We ran PBEsol on a (11-20) slab of trigonal PdTeSe (P3m1) (9.8 Å thin film) and found that its ⟨dNN⟩ is 2.510 Å, its geometric slab thickness excluding atomic radii is 7.494 Å and its smallest interatomic separation is 2.434 Å.